Calculated properties

formula, symmetry, case, functional, remark, result
Zr₂Se, "P-3m1, #164", -, GFN1-xTB (tight binding), -, density of states N(E) averaged over approximately E_F ± 0.2 eV 3.880 states/eV per atom; Fermi-surface average of v_F 0.653 10⁵ m/s
MnCuAl, "P4/nmm, #129", -, SCAN, -, density of states N(E) averaged over approximately E_F ± 0.2 eV 0.632 states/eV per atom
MoPt₂Ni, "P4/mmm, #123", -, PBEsol+SOC, -, density of states N(E) averaged over approximately E_F ± 0.2 eV 1.339 states/eV per atom; maximum atom-resolved spin moment 0.846 μB; maximum absolute m_orb over all atomic sites 0.028 μB
TiAuB, "Cmcm, #63", -, DFT-LDA, -, density of states N(E) averaged over approximately E_F ± 0.2 eV 0.357 states/eV per atom
Hf2As, I4/mmm, -, PBEsol+SOC, -, density of states N(E) averaged over approximately E_F ± 0.2 eV 0.697 states/eV per atom; Fermi-surface average of v_F 3.634 10⁵ m/s
Si₃C, "P3m1, #156", under 15 GPa, GGA-PBEsol, -, "density of states N(E) averaged over approximately E_F ± 0.2 eV 0.349 states/eV per atom; Fermi-surface average of v_F 6.824 10⁵ m/s; Drude ħω_p (rms average over x, y and z) 6.313 eV; unscreened plasma energy in the basal plane 6.921 eV; bare c-axis plasma frequency ω_p,c 4.872 eV; direction-averaged ρλ 9.719 10⁻¹⁶ Ω m²"
beta-NiMn, -, "ε_[110] = -0.8%, uniaxial", r²SCAN, -, density of states N(E) averaged over approximately E_F ± 0.2 eV 0.525 states/eV per atom; Fermi-surface average of v_F 4.186 10⁵ m/s; spin polarization P close to the Fermi level -38.84 %; maximum atom-resolved spin moment 3.870 μB; strain energy per atom 0.534 meV atom⁻¹; longitudinal stress in uniaxial tension (+) or compression (−) -1.257 GPa
Ga₄AlN₂P₃, "R3m, #160", -, r2SCAN+SOC, -, density of states N(E) averaged over approximately E_F ± 0.2 eV 0.042 states/eV per atom
TaPtSe₃Te, "Cm, #8", -, rVV10, "doubtful: the average over energy may be far from the value at the Fermi level itself, and can even change the other way", density of states N(E) averaged over approximately E_F ± 0.2 eV 0.587 states/eV per atom
Ca2MgSnN, P4/mmm, -, HSE, doubtful, density of states N(E) averaged over approximately E_F ± 0.2 eV 0.269 states/eV per atom
Ag2CuSi, P4/mmm, -, HSE, -, density of states N(E) averaged over approximately E_F ± 0.2 eV 0.271 states/eV per atom; Fermi-surface average of v_F 10.24 10⁵ m/s
tetragonal YC₂, -, -, WC+SOC, -, density of states N(E) averaged over approximately E_F ± 0.2 eV 0.262 states/eV per atom; Fermi-surface average of v_F 9.155 10⁵ m/s